amorphous SiO2 with 4.1 OH/nm², reaction benzotriazole → C6H4N3* + H* (by N-H scission, opening one of the surface's Si-O bonds), 1.45 nm² cell, gas at 10 Pa by transition-state theory on optB88-vdW//r2SCAN+rVV10 (remark: r2SCAN+rVV10 missed its lab check on sticking probabilities; one patch of a glass that a learned potential made; the slab has a lower form; with estimated vibrations) -> log10 of the rate constant of the reaction from the adsorbed state in s⁻¹ (250 °C) -5.0
amorphous Si3N4 with 4.3 NH2 and 4.3 NH per nm², reaction N-H* + Ru(tmm)(CO)3 → N-Ru(CO)3(tmm·H)* (Ru(tmm)(CO)3 = tricarbonyl(trimethylenemethane)ruthenium) at a full inhibitor layer of acetylacetone (enol) (bound by Hacac + NH2* → C5H7O2* + NH3; 3.4 per nm²), less one molecule per cell,, 1.16 nm² cell, gas at 10 Pa by transition-state theory on rev-vdW-DF2//r2SCAN+rVV10 (remark: not checked against measurements; its edge-sharing tetrahedra may be unusually reactive; one patch of a glass that a learned potential made; the slab has a lower form; with estimated vibrations) -> log10 of the rate constant of the reaction from the adsorbed state in s⁻¹ (250 °C) -13.5
amorphous Al2O3 with 7.2 OH/nm², reaction MoF6 → MoF5* + F* at a full inhibitor layer of ethanol (bound by EtOH + OH* → C2H5O* + H2O; 5.4 per nm²), less one molecule per cell,, 1.11 nm² cell, gas at 10 Pa by transition-state theory on HSE06-D3(BJ)//r2SCAN+rVV10 (remark: not checked against measurements; one patch of a glass that a learned potential made; the slab has a lower form; with estimated vibrations) -> log10 of the rate constant of the reaction from the adsorbed state in s⁻¹ (400 °C) 2.2
amorphous HfO2 with 6.7 OH/nm², reaction O-H* + HfCp2Me2 → O-Hf(C5H5)Me2* + CpH (HfCp2Me2 = bis(cyclopentadienyl)dimethylhafnium) at a full inhibitor layer of bis(dimethylamino)dimethylsilane (bound by SiMe2(NMe2)2 + H* → SiC4H12N* + C2H7N; 1.7 per nm²), 1.19 nm² cell, gas at 10 Pa by transition-state theory on ωB97M-V//r2SCAN+rVV10 (remark: not checked against measurements; an upper limit; from a constrained structure, not a true saddle; includes a rearrangement of the surface; one patch of a glass that a learned potential made; the true top may be higher; with estimated vibrations) -> log10 of the rate constant of the reaction from the adsorbed state in s⁻¹ (250 °C) -12.7